Calculated properties

When W3VO8 in C2/m, No. 12 is calculated with WC, the E_form is -2.23 eV per atom. When Mo6PtAl in Pm-3, No. 200 is calculated with vdW-DF2 (remark: doubtful: it includes the strain energy of another functional's geometry), the E_form is -0.10 eV per atom. When Hf2Ta3NbC6 in Cm, No. 8 is calculated with MACE-MPA-0 (machine-learned potential), the E_form is -0.79 eV per atom. We ran DFT-r2SCAN on Pb2SnTiO6 in Pm, No. 6 (remark: doubtful: it includes the strain energy of another functional's geometry) and found that its E_form is -2.08 eV per atom. Experiment gives Al2Te3 (phase not stated) a formation enthalpy of -78 kcal/mol (298 K, combustion microbomb calorimetry). When Al2Te3 in Cc, No. 9 is calculated with DFT (LDA), the E_form is -0.38 eV per atom. We ran SCAN on Nb2S5 in Cmmm, No. 65 (remark: doubtful: it includes the strain energy of another functional's geometry) and found that its E_form is -0.70 eV per atom. We ran DFT-PBEsol on TiMoCo4 in F-43m, No. 216 and found that its E_form is -0.15 eV per atom. When NbWCN in P3m1, No. 156 is calculated with DFT-PBE (remark: doubtful: it includes the strain energy of another functional's geometry), the E_form is -0.58 eV per atom. When PtAl (P213) is measured, the formation enthalpy is -47.95 kcal/mol (298 K). When PtAl in R-3m, No. 166 is calculated with TPSS, the E_form is -0.78 eV per atom. When Mg2CuO2Cl2 in I4/mmm, No. 139 is calculated with rev-vdW-DF2, the E_form is -1.60 eV per atom. When K2HgZnAs2 in P-6m2, No. 187 is calculated with DFT-PBEsol, the E_form is -0.37 eV per atom. We ran DFT-PBE on In2AlN3 in R3, No. 146 and found that its E_form is -0.31 eV per atom. In the lab, HfCl3 (phase not stated) shows a formation enthalpy of -195 kcal/mol (298 K). We ran DFT (LDA) on HfCl3 in P-31m, No. 162 and found that its E_form is -1.98 eV per atom. We ran r²SCAN+rVV10 on PdSeTe in P3m1, No. 156 and found that its E_form is -0.34 eV per atom. We ran DFT-PBE on Hf2GeO6 in P-3m1, No. 164 and found that its E_form is -2.61 eV per atom. Experimentally, OsSi (P213) has a formation enthalpy of -65.2 kJ/mol, or -0.338 eV/atom (298 K). We ran DFT (LDA) on OsSi in P6_3/mmc, No. 194 (starting from the NiAs-type structure) and found that its E_form is -0.02 eV per atom. We ran DFT (LDA) on SiSn in Pm-3m, No. 221 (remark: doubtful: it includes the strain energy of another functional's geometry) and found that its E_form is 0.41 eV per atom. When Ti3Mo3Co7 in R3m, No. 160 is calculated with DFT-PBEsol, the E_form is -0.19 eV per atom. We ran PET-OMat-S (machine-learned potential) on CdP4 in P4_12_12, No. 92 and found that its E_form is -0.07 eV per atom. We ran DFT-PBE on infinite-layer CaFeO2 in P4/mmm, No. 123 and found that its E_form is -2.00 eV per atom. When Na2PtZn in P4/mmm, No. 123 is calculated with SevenNet-l3i5 (machine-learned potential), the E_form is -0.04 eV per atom. When HfTiN2 in P4/mmm is calculated with MACE-MPA-0 (machine-learned potential), the E_form is -1.78 eV per atom. When TiTa in Pm-3m, No. 221 is calculated with DFT-PBEsol (remark: doubtful: it includes the strain energy of another functional's geometry), the E_form is 0.12 eV per atom. In experiments on WS2 (C7, P63/mmc), the formation enthalpy is -259.4 kJ/mol (298.15 K). When WS2 in Fd-3m is calculated with TPSS (remark: doubtful: it includes the strain energy of another functional's geometry), the E_form is -0.38 eV per atom.